First-principles data

compound & case & method & remark & result \\
\hline
otherwise H-covered Ge(001)-2×1 & reaction PH2* + H* → PH* + H2(g) (elimination from an adsorbed fragment; the group's H leaves with the other site's H) at neighbouring atoms of two dimers in one row (Ge-PH2 and Ge-H), 2.56 nm² cell & RPBE//r2SCAN+rVV10 & not checked against measurements; its electronic state is in doubt; the path's product lies well above the lowest & surface reaction energy excluding product desorption 1.78 eV; desorption energy of the gaseous product 0.00 eV \\
the reaction Al(CH3)* + H* → Al* + CH4* on Rh(100) & - & optB88-vdW//rev-vdW-DF2 & this method puts whole depositions too far uphill & surface reaction energy ΔE, each adsorbate in its own cell 0.31 eV \\
the reaction ZrBr2* + H* → ZrBr* + HBr* on Si-terminated ZrSi2(021) (axes c < a < b) & - & rev-vdW-DF2 & this method puts whole depositions too far uphill & surface reaction energy ΔE, each adsorbate in its own cell 2.07 eV \\
reaction Ti(N(CH3)2)2Cl2* + SiH3* → Ti(N(CH3)2)2Cl* + SiH3Cl* on Si-terminated C49-TiSi2(021) (axes a < c < b) & - & r2SCAN+rVV10//rev-vdW-DF2 & this method puts whole depositions too far uphill & surface reaction energy ΔE, each adsorbate in its own cell 0.98 eV \\
MoOBr4* → MoBr4* + O* on the Mo/Si-terminated (110) surface of tetragonal MoSi2 & - & r2SCAN+rVV10//rev-vdW-DF2 & this method puts whole depositions too far uphill & surface reaction energy ΔE, each adsorbate in its own cell -0.97 eV \\
bare m-ZrO2(-111) surface & etch step *OH + *OH → *O + H2O(g) (H2O forming from OH and a neighbouring OH; once the site has reacted with 2 HF), 1.33 nm² surface cell & ωB97M-V//r2SCAN+rVV10 & not checked against measurements; the initial surface may have a lower form & energy change of reaction through to fully separated products 2.95 eV; reaction energy excluding product desorption 1.11 eV \\
ring-opening step cyclo[CCCHCHCH]* → CHCHCHCC* on the Al-terminated Ni2Al3(10-11) surface & - & optB88-vdW//rev-vdW-DF2 & not checked against measurements & surface reaction energy ΔE, each adsorbate in its own cell 0.51 eV \\
elementary step CH3CH(CH3)NC(C)NCH(CH3)CH3* → CH3CH(CH3)NCC* + CH3CH(CH3)N* on CoSi2(110) with mixed Co/Si termination & - & r2SCAN+rVV10//rev-vdW-DF2 & not checked against measurements & surface reaction energy ΔE, each adsorbate in its own cell 0.14 eV \\
surface reaction Mo(N(CH3)2)4(ads) → Mo(N(CH3)2)3(ads) + N(CH3)2(ads) on Mo5Si3(110) with Si termination & - & optB88-vdW//rev-vdW-DF2 & this method puts whole depositions too far uphill & surface reaction energy ΔE, each adsorbate in its own cell -1.40 eV \\
reaction Sc(Me-amd)Cp2* → Sc(cyclo[CCHCHCHCH])(Me-amd)(Cp)* + H* on Sc/Si-terminated ScSi(010) (axes c < a < b) & Me-amd: N,N'-dimethylacetamidinate & optB88-vdW//rev-vdW-DF2 & this method puts whole depositions too far uphill; an adsorbate's ring lies on the surface, and has nearly left its metal & surface reaction energy ΔE, each adsorbate in its own cell -0.29 eV \\
bare Si0.5Ge0.5(100), with buckled dimers (p(2×2)) & etch step (*Ge)2(*SiF)GeF → the surface without it + GeF2(g) (GeF2 leaving, with its neighbour's F; once the site has reacted with 1 F2), 1.22 nm² cell & rev-vdW-DF2//r2SCAN+rVV10 & not checked against measurements; one random arrangement of the alloy; other bonds change too & reaction energy (to the separated products, at the best site found) 3.72 eV \\
amorphous phase of GeS2 & reaction S-S + HBr → S-Br + H-S of one molecule with one S-S bond, minimum from a search over such bonds & r2SCAN+rVV10 & this method missed its lab check on reaction energies; a learned potential made the glass & overall reaction energy from the free gas molecule and guest-free glass to the product (negative if downhill) -0.63 eV \\
bare GaP(110) & etch step ClF3(g) → Cl (on 1 P) + F (on 1 Ga and 1 P) + 2 F (each on 1 Ga), with the surface's Ga-P parted (ClF3 breaking its Cl-F bond), 1.25 nm² cell & ωB97M-V//r2SCAN+rVV10 & not checked against measurements & energy of the product relative to the separated reactants -8.64 eV \\
C2H4* → CH2CH* + H* step on Al-terminated D0₂₃-ZrAl3(110) & - & r2SCAN+rVV10//rev-vdW-DF2 & not checked against measurements & surface reaction energy ΔE, each adsorbate in its own cell 0.21 eV \\
reaction Cu(acac)2* + H* → Cu(acac)* + Hacac* on Al/Cu-terminated η2-CuAl(001) (axes b < c < a) & Hacac: acetylacetone (enol), acac: acetylacetonate & r2SCAN+rVV10//rev-vdW-DF2 & this method puts whole depositions too far uphill & surface reaction energy ΔE, each adsorbate in its own cell -0.79 eV \\
reaction Mo(CH2CHCH2)Cp(CO)2* + H* → Mo(CH2CHCH2)(CO)2* + CpH* on Mo(111) & - & rev-vdW-DF2 & this method puts whole depositions too far uphill & surface reaction energy ΔE, each adsorbate in its own cell -0.32 eV \\
C2H6* → C2H5* + H* on θ-CuAl2(101) (Al/Cu-terminated) & - & optB88-vdW//rev-vdW-DF2 & not checked against measurements & surface reaction energy ΔE, each adsorbate in its own cell 0.21 eV \\
reaction AlH(CH3)2* → AlH(CH3)* + CH3* on Al-terminated RuAl(100) precovered with 1.9 chd per nm² & 1.61 nm² cell, chd: 1,3-cyclohexadiene & optB88-vdW//rev-vdW-DF2 & this method puts whole depositions too far uphill & surface reaction energy ΔE, each adsorbate in its own cell 0.38 eV \\
InF3(01-12) & ligand transfer F* + AlCl2(CH3) → Cl* + AlFCl(CH3), which hands Cl to a top In atom (originally bonded to 6 F), 1.17 nm² cell & RPBE//r2SCAN+rVV10 & not checked against measurements; the path is probably at a poor site & ΔEr from isolated reactants to desorbed products -0.44 eV; E(adsorbed products) − E(separated reactants) -0.69 eV; product desorption energy 0.25 eV \\
SiHCl3(a) → SiHCl2(a) + Cl(a) on Si-terminated NbSi2(10-12) predosed to a coverage of 6.5 Br atoms/nm² & surface cell area 1.53 nm² & optB88-vdW//rev-vdW-DF2 & not checked against measurements; the surface itself rearranges & surface reaction energy ΔE, each adsorbate in its own cell 0.70 eV \\
Si52N56H16 supercell representing Si-rich amorphous SiN:H with 13 at% H & reaction Si-Si + HCl → Si-Cl + H-Si of one molecule with one Si-Si bond, at one 2.43 Å bond picked for a low transition state, with the attacked Si bonded to 1 H, 2 N and 1 Si, and the leaving Si to 3 N and 1 Si at angles of 91°, 98° and 145° to the bond & PBE0-D3(BJ) on r2SCAN+rVV10 geometries & the same calculation in r2SCAN+rVV10 missed its lab check on reaction energies; the glass is a bond-switching model & overall reaction energy from the free gas molecule and guest-free glass to the product (negative if downhill) -0.44 eV \\
bare Cu2O(111) & reaction TiCl4 → TiCl3* + Cl* (dissociative adsorption), 1.24 nm² supercell & RPBE//r2SCAN+rVV10 & not checked against measurements & E_product − E_separated reactants at the lowest-energy site found -1.54 eV \\
InN (10-10) surface, otherwise clean & reaction Al(CH3)2* → AlCH3* + CH3* (decomposition of an adsorbed fragment; the group's CH3 moves to a surface In atom that is three or more bonds from its site, and its Al atom bonds to a surface N atom that is two bonds from its site) at two bonded surface atoms (In-H and N-Al(CH3)2), 1.61 nm² surface cell & HSE06-D3(BJ)//r2SCAN+rVV10 & not checked against measurements; its electronic state is in doubt; the initial surface has a lower form & ΔE to the best-site product found -0.43 eV \\
amorphous phase of Zr2Al2O7 & reaction Zr-O + NH3 → Zr-NH2 + H-O of one molecule with one Zr-O bond, on average for 3 bonds taken as representative & r2SCAN+rVV10 & this method missed its lab check on reaction energies; a learned potential made the glass; the search is unsure in glasses with a metal; at some sites the attacked bond doesn't fully break; at some sites it includes a lasting rearrangement of the glass & overall reaction energy from the free gas molecule and guest-free glass to the product (negative if downhill) 2.36 eV \\
the reaction C2H6* → 2 CH3* on W(110) & - & optB88-vdW//rev-vdW-DF2 & not checked against measurements & surface reaction energy ΔE, each adsorbate in its own cell -0.75 eV \\
the reaction Si3H8* → SiH3SiH2SiH2* + H* on Ni/Si-terminated NiSi(111) precovered with 6.9 Cl per nm² & 1.16 nm² cell & rev-vdW-DF2 & not checked against measurements; an adsorbed state may be short-lived; the layer rearranges into a higher form than its reference, and a lower one may exist & surface reaction energy ΔE, each adsorbate in its own cell -0.15 eV \\
reaction Hf(MeCp)* + H* → Hf* + MeCpH* on Si-terminated HfSi(210) (axes b < c < a) & MeCpH: 1-methylcyclopentadiene & r2SCAN+rVV10//rev-vdW-DF2 & this method puts whole depositions too far uphill & surface reaction energy ΔE, each adsorbate in its own cell 2.41 eV \\
OH-covered a-InGaZnO4 with 6.9 OH nm⁻² & reaction O-H* + O-ZnEt* → (O)2Zn* + C2H6 (later ligand exchange; following O-H* + ZnEt2 → O-ZnEt* + C2H6; the grafted Zn is bonded to two O of the surface), 1.16 nm² surface cell & ωB97M-V//r2SCAN+rVV10 & not checked against measurements; one patch of a glass that a learned potential made & reaction energy to separated products at the most favourable site found 0.74 eV \\
the reaction NiI2* → NiI* + I* on Al-terminated NiAl(100) & - & rev-vdW-DF2 & this method puts whole depositions too far uphill & surface reaction energy ΔE, each adsorbate in its own cell -0.15 eV \\
elementary step HI_ad → H_ad + I_ad on the Ir(111) surface in the presence of 2.9 coadsorbed CH2CHCH2 per nm² & surface cell area 1.03 nm² & RPBE//rev-vdW-DF2 & not checked against measurements; an adsorbed state may be short-lived & surface reaction energy ΔE, each adsorbate in its own cell -1.02 eV \\
(100) silicon with a 2×1 dimer reconstruction and every dimer atom singly Cl-terminated & etch step (*Si)2(*SiCl)SiCl + ClF(g) → (*Si)2SiClF + *SiCl2 (ClF breaking the Si-Si dimer bond), 1.18 nm² surface cell & HSE06-D3(BJ)//r2SCAN+rVV10 with a ωB97M-V cluster correction & not checked against measurements; the molecule's second half may instead land elsewhere or escape & energy change on forming the product from the separated reactants -3.86 eV \\
bond-switch-generated a-SiO2 of normal density & reaction Si-O + HCl → Si-Cl + H-O of one molecule with one Si-O bond, local geometry of one site selected for a low transition state: Si–O 1.62 Å, Si–O–Si 122°, 4 O nearest neighbours at the attacked Si, 2 Si at the leaving O & rev-vdW-DF2 on r2SCAN+rVV10 geometries & the same calculation in r2SCAN+rVV10 missed its lab check on reaction energies; the glass is a bond-switching model; the attacked bond doesn't fully break & overall reaction energy from the free gas molecule and guest-free glass to the product (negative if downhill) 0.17 eV \\